First-principles data

- HfRhGa5 in P4/mmm: r2SCAN K0 121 GPa
- La-Au-Ga compound La5Au2Ga in I4/mcm, no. 140: r2SCAN calculated VBM–CBM gap 0.0 eV
- strontium cobalt ruthenium germanide (Sr2Co3RuGe4) in P-4m2, no. 115: r2SCAN Ge 4p electron count per atom (filled states) 3.2, DOS-weighted average of E − EF over occupied Ge 4p states -3.04 eV
- silver fluoride (Ag3F) in Pmm2, no. 25: r2SCAN atomic volume 16 A^3/atom